First-principles data

* NiSi (space group Pnma), O migration by the interstitial mechanism, at the highest saddle for diffusion in three dimensions, O next to 1 Si and 2 Ni: r²SCAN d_min(O-Si) 1.66 angstrom, d_min(O-Ni) 1.89 angstrom, shortest distance from O to any Si site of the undistorted host lattice 1.15 angstrom, O jump distance 0.92 angstrom
* hexagonal vanadium disilicide (space group P6₂22, No. 180), O in an interstitial position (Oᵢ), another low-energy site, O with 2 Si and 1 V neighbors, 1.39 Å from the nearest ideal Si lattice position: r²SCAN d_min(O-Si) 1.71 angstrom, d_min(O-V) 1.94 angstrom